Crystal & Case & Method & Remark & Result \\
\hline
CH2NH2 adsorbed on Si-terminated ZrSi2(021) (axes c < a < b) & - & optB88-vdW//rev-vdW-DF2 & the same calculation in rev-vdW-DF2 missed its lab check & formation energy (against CH4(g), NH3(g) and H2(g)) -0.15 eV \\
atomic H adsorbed on Si-terminated C54-TiSi2(111) precovered with 17.6 Ti per nm² & supercell area of 1.36 nm² & r²SCAN+rVV10//rev-vdW-DF2 & the same calculation in rev-vdW-DF2 missed its lab check on clean surfaces; the program warned about an electronic state & formation energy (against H2(g)) -0.99 eV; change in adsorption energy from the clean surface (positive if weaker) -0.68 eV \\